KClO3 phase II
functional: the RPA on two polymorphs
correction by the RPA to the energy above the start: 0.0 meV per atom
energy above the start by the RPA: 0.0 meV per atom

Nb2VS4 [Pmmn]
functional: r2SCAN+rVV10
largest atomic moment: 1.97 μB
magnetisation: 0.00 T
size of the spin polarisation at Fermi level: 0.00 %
lead of parallel spins over the best other order: -75 meV per magnetic atom

LiBa2TcO6 [Fm-3m]
functional: r2SCAN
calculated band gap: 1.42 eV

CuCoB2O5 [P21/c]
functional: r2SCAN+U
formation energy: -1.92 eV/atom

Cu2RuO4 [P-1]
functional: r2SCAN
magnetic moment: 0.02 μB/atom

ScMnInBi3 [R3m]
functional: r2SCAN+rVV10
volume: 29.6 Å³/atom

MnAlB [Cmcm]
functional: r2SCAN
bulk modulus: 128 GPa

Ba3B2 [I4/mmm]
functional: r2SCAN
remark: the magnetic order is undecided
largest atomic moment: 0.19 μB
magnetisation: 0.03 T
size of the spin polarisation at Fermi level: 2 %

CuC [P6/mmm]
functional: r2SCAN+rVV10
magnetic moment: 0.00 μB/atom

Pd2InF7 [P-1]
functional: r2SCAN
density: 5.41 g/cm³
energy above competing phases: 14 meV/atom
cohesive energy: 3.63 eV/atom

GaHf3N5 [I-4m2]
functional: r2SCAN
density: 10.01 g/cm³
energy above competing phases: 204 meV/atom
cohesive energy: 6.50 eV/atom
states at Fermi level: 0.14 per eV per atom

GeAt2 [P-3m1]
functional: vdW-DF-cx
formation energy: -0.21 eV/atom